H$_{2}$SO$_{4}$-promoted Si–N hydrolysis of the silicon nitride model cluster Si(NH$_{2}$)$_{3}$-NHSiH$_{3}$ in water, reactants plus 3 explicit H2O, preformed etchant complex conc. 1 M, associative mechanism by ωB97M-V/C-PCM//B3LYP-D4 (remark: this method missed its lab check; the change with temperature is unreliable; probably overstates the barrier, as another protonated group would leave first; another path, with a much lower barrier, may be taken instead; ωB97M-V's Si-N barriers are far below those from measured etch rates) → log10(k$_{Eyring}$/s⁻¹) per bond at 80 °C with 1 mol/L pre-associated etchant 7.4, log10(k$_{Eyring}$/s⁻¹) per bond at 160 °C with 1 mol/L pre-associated etchant 8.4
Si–H hydrolysis step for SiH(SiH$_{3}$)$_{2}$-H in water, facilitated by H$_{3}$PO$_{4}$ (silicon cluster model), direct reaction in 1 M etchant without forming an adduct, 3 extra explicit solvent waters by ωB97M-V/C-PCM//B3LYP-D4 (remark: this method missed its lab check; the change with temperature is unreliable) → log10 of the per-bond transition state theory rate in s⁻¹ at 80 °C in 1 M etchant -9.8, log10 of the per-bond transition state theory rate in s⁻¹ at 160 °C in 1 M etchant -7.4